{"formula": "Ag2ZnTiS4", "sg": "I-4", "xc": "DFT (PBEsol)", "bulk modulus K [GPa]": 72}
{"formula": "Mo3Cr5", "sg": "P4/mmm", "xc": "PET-OMat-S (machine-learned potential)", "E_form [eV per atom]": 0.1}
{"formula": "TiSiC2", "sg": "R3m", "case": "ε_[0001] = +0.5%, uniaxial", "xc": "HSE06 hybrid DFT", "calculated Eg^dir [eV]": 2.180}
{"formula": "Sr2AuCu", "sg": "R3m", "xc": "rSCAN", "remark": "doubtful", "avg. Fermi velocity vF [10⁵ m/s]": 4.787}